Calculated properties

FeAl in P4/mmm, no. 123 / r²SCAN / interband ε_2 averaged over 800–2500 nm: 25
Ba5Al5Ge in P-6m2, no. 187 / r²SCAN / interband ε_2 averaged over 800–2500 nm: 23